We ran r2SCAN-D4/SMD//B3LYP-D4 on the aqueous oxidation of the Si-P bond of SiH2(OH)-PH2 (a cluster model of phosphorus-doped silicon) by H2O2 with HCl (3 extra explicit water molecules, etchant 1 M with components pre-complexed, non-lowest alternative, multi-step oxidation) (remark: this method missed its lab check) and found that its effective activation Gibbs energy at 25 °C (maximum rise above the lowest preceding minimum, reactants included) is 57.0 kJ/mol.

When one cobalt adatom on a 1×1 commensurate titanium overlayer two atomic layers thick on Ta(110) is calculated with RPBE (remark: the same calculation in r2SCAN+rVV10 missed its lab check on metal adatoms; functionals disagree on its spin; the added element's arrangement is assumed), the adsorption energy relative to the free atom (negative = bound) is -4.210 eV.